Computed values

crystal & space group & case & theory & remark & result \\
\hline
tetragonal yttrium dicarbide & - & - & DFT-HSE06 & - & DOS near E$_{F}$ (about ±0.4 eV) 0.222 states/eV per atom \\
Ni$_{5}$Sn & R32 & neutral point defect Sn$_\text{Ni}$ (next to 10 Ni and 2 Sn), simulation box of 24 atoms & HSE12 & doubtful: the cells may be in different spin or electronic states, so their differences needn't come from the stated change & DOS near E$_{F}$ (about ±0.4 eV) 0.225 states/eV per atom; DOS spin polarization near E$_{F}$ -2.71 %; total magnetic moment per cell 12.16 μ_B; maximum local spin moment 0.912 μ_B \\
WTi2C2Si & P3m1 & neutral H interstitial, 48-atom cell & N12 & - & DOS near E$_{F}$ (about ±0.4 eV) 0.404 states/eV per atom \\
Zn$_{2}$Ge$_{2}$TeSe & Pm & - & DFT (LDA) & - & DOS near E$_{F}$ (about ±0.4 eV) 0.363 states/eV per atom; enthalpy of mixing ΔH$_{mix}$ from the P3m1 end members ZnGeTe and ZnGeSe 10.35 meV/atom \\
Zr$_{3}$NbC$_{4}$ & Cmmm & - & DFT-r2SCAN & - & DOS near E$_{F}$ (about ±0.4 eV) 0.231 states/eV per atom \\
Ti2CoNiPt4Al4 & Cm & - & r2SCAN+rVV10 & doubtful: the average over energy may be far from the value at the Fermi level itself, and can even change the other way & DOS near E$_{F}$ (about ±0.4 eV) 0.649 states/eV per atom \\
Sc2RhGa8 & Cmmm & Ta substituting for Sc, 1 in 6 & r2SCAN+SOC & - & DOS near E$_{F}$ (about ±0.4 eV) 0.310 states/eV per atom \\
CuGa2Te4 & I-42m & neutral H interstitial, 35-atom cell & vdW-DF-C09 & - & DOS near E$_{F}$ (about ±0.4 eV) 0.376 states/eV per atom \\